Simulation summary

Compound & Symmetry & Theory & Incompressibility [GPa] \\
\hline
sinoite (disilicon dinitride oxide) & - & DFT-r2SCAN & 136 \\
MnPO4 & C2/c & r2SCAN+U & 90 \\
Nd2Ti4O11 & C2/c, No. 15 & DFT-r2SCAN & 153 \\
La2Sc2Ga2O & I4/mmm, No. 139 & DFT-r2SCAN & 64 \\
MnCoAl2 & P4/mmm, No. 123 & DFT-r2SCAN & 119 \\
VCr3Al2C2 & P3m1 & DFT-r2SCAN & 158 \\
SrPtN & P4/mmm & DFT-r2SCAN & 100 \\
Pd3Te & Fm-3m, No. 225 & DFT-r2SCAN & 146 \\